DFT results

The reaction HfCl4 → HfCl3* + Cl* at a full inhibitor layer of butylamine (bound by BuNH2 + OH* → C4H10N* + H2O; 4.2 per nm²), less one molecule per cell, on a-HfO₂ (6.7 OH/nm²) (in-plane cell area 1.19 nm², pressure of the gas 10 Pa) was studied in transition-state theory on rev-vdW-DF2//r2SCAN+rVV10 (remark: not checked against measurements; an unconfirmed saddle; one patch of a glass that a learned potential made; the product can fall back, so it assumes a further step that takes 1 s; with estimated vibrations), where its log10(r_net / s⁻¹) per site at 150 °C, competing reactions neglected equals -3.5, its log10(r_net / s⁻¹) per site at 250 °C, competing reactions neglected equals -2.8 and its log10(r_net / s⁻¹) per site at 350 °C, competing reactions neglected equals -2.5.
The reaction [CHO2]* + Ru(EtCp)2 → EtCp* + [CHO2]Ru(EtCp) (Ru(EtCp)2 = bis(ethylcyclopentadienyl)ruthenium) at a full inhibitor layer of HCOOH (bound by HCOOH + NH2* → CHO2* + NH3; 4.3 per nm²) on NH₂/NH-terminated amorphous Si₃N₄ (4.3 NH₂/nm², 4.3 NH/nm²) (in-plane cell area 1.16 nm², pressure of the gas 10 Pa) was studied in transition-state theory on rev-vdW-DF2//r2SCAN+rVV10 (remark: not checked against measurements; a higher saddle may lie on the way; from a constrained structure, not a true saddle; its edge-sharing tetrahedra may be unusually reactive; one patch of a glass that a learned potential made; the slab has a lower form; with estimated vibrations), where its log10(r_net / s⁻¹) per site at 150 °C, competing reactions neglected equals -39.3, its log10(r_net / s⁻¹) per site at 250 °C, competing reactions neglected equals -32.0 and its log10(r_net / s⁻¹) per site at 350 °C, competing reactions neglected equals -27.1.
Within transition-state theory on optB88-vdW//r2SCAN+rVV10, the reaction SiH3Me → SiCH5* + H* (SiH3Me = methylsilane) on dried a-SiO₂ with strained, exposed Si sites and 1.4 free OH/nm² (in-plane cell area 1.45 nm², pressure of the gas 10 Pa) (remark: r2SCAN+rVV10 missed its lab check on sticking probabilities; one patch of a glass that a learned potential made; the product can fall back, so it assumes a further step that takes 1 s; the slab has a lower form; with estimated vibrations) is found to have a log10(r_net / s⁻¹) per site at 150 °C, competing reactions neglected of 0.3, a log10(r_net / s⁻¹) per site at 250 °C, competing reactions neglected of 0.3, a log10(r_net / s⁻¹) per site at 350 °C, competing reactions neglected of -0.9 and a log10(r_net / s⁻¹) per site at 450 °C, competing reactions neglected of -2.5.
The reaction Ru(EtCp)(dmpd) → C14H19Ru* + H* (by C-H scission; Ru(EtCp)(dmpd) = (2,4-dimethylpentadienyl)(ethylcyclopentadienyl)ruthenium) at a full inhibitor layer of butylphosphonic acid (bound by BuPO3H2 → PC4H10O3* + ½ H2; 5.7 per nm²), less one molecule per cell, on bare ruthenium(0001) (in-plane cell area 1.57 nm², pressure of the gas 10 Pa) was studied in transition-state theory on r2SCAN+rVV10 (remark: not checked against measurements; a higher saddle may lie on the way; a product has no bond to the surface, and might desorb; an unconfirmed saddle; the reference layer relaxed to a lower form; with estimated vibrations), where its log10(r_net / s⁻¹) per site at 150 °C, competing reactions neglected equals -30.6, its log10(r_net / s⁻¹) per site at 250 °C, competing reactions neglected equals -25.0 and its log10(r_net / s⁻¹) per site at 350 °C, competing reactions neglected equals -21.1.
The reaction CF3C2H4SH → C3H4F3S* + H* (by C-H scission, with the H going to the surface's N) on bare (100) face of TiN (in-plane cell area 1.16 nm², pressure of the gas 10 Pa) was studied in transition-state theory on optB88-vdW//r2SCAN+rVV10 (remark: r2SCAN+rVV10 missed its lab check on sticking probabilities; the product can fall back, so it assumes a further step that takes 1 s; with estimated vibrations), where its log10(r_net / s⁻¹) per site at 150 °C, competing reactions neglected equals -11.1, its log10(r_net / s⁻¹) per site at 250 °C, competing reactions neglected equals -11.7, its log10(r_net / s⁻¹) per site at 350 °C, competing reactions neglected equals -12.1 and its log10(r_net / s⁻¹) per site at 450 °C, competing reactions neglected equals -12.3.
Within transition-state theory on optB88-vdW//r2SCAN+rVV10, the reaction [C5H9O2]* + MoO2Cl2 → Cl* + [C5H9O2]MoO2Cl at a full inhibitor layer of pivalic acid (bound by tBuCOOH + OH* → C5H9O2* + H2O; 3.6 per nm²), less one molecule per cell, on a-Al₂O₃ (7.2 OH/nm²) (in-plane cell area 1.11 nm², pressure of the gas 10 Pa) (remark: not checked against measurements; from a constrained structure, not a true saddle; one patch of a glass that a learned potential made; the products lie above the transition state; the slab has a lower form; with estimated vibrations) is found to have a log10(r_net / s⁻¹) per site at 250 °C, competing reactions neglected of -9.2, a log10(r_net / s⁻¹) per site at 400 °C, competing reactions neglected of -7.2 and a log10(r_net / s⁻¹) per site at 550 °C, competing reactions neglected of -5.9.
Within transition-state theory on r2SCAN+rVV10, the reaction ZrCl4 → ZrCl3* + Cl* on bare tungsten(110) (in-plane cell area 1.13 nm², pressure of the gas 10 Pa) (remark: this method missed its lab check on sticking probabilities; no saddle was found; the adsorbed molecule has a nearly broken bond; the product can fall back, so it assumes a further step that takes 1 s) is found to have a log10(r_net / s⁻¹) per site at 150 °C, competing reactions neglected of -0.3, a log10(r_net / s⁻¹) per site at 250 °C, competing reactions neglected of -0.2, a log10(r_net / s⁻¹) per site at 350 °C, competing reactions neglected of -0.2 and a log10(r_net / s⁻¹) per site at 450 °C, competing reactions neglected of -0.2.